Calculated properties

Calculations on Rh-on-Rh(100) thermal ALD (precursor: Rh(EtCp)(1,3-CHD), reactant: HCOOH) (doses: 10 Pa for 2 s then 100 Pa for 10 s, with 5 s purges, chd: 1,3-cyclohexadiene) with a mean-field microkinetic model on r2SCAN+rVV10//rev-vdW-DF2 (worse than guessing on published processes) (remark: this model missed its lab check; the model has no sink for the precursor's carbon, so any that stays limits growth; no growth of Rh, with solid C favoured; that may be false, as this functional puts deposition too far uphill) yield a net Rh loading per cycle at T = 200 °C of 0.00 atoms/nm² and a net Rh loading per cycle at T = 300 °C of 0.0085 atoms/nm².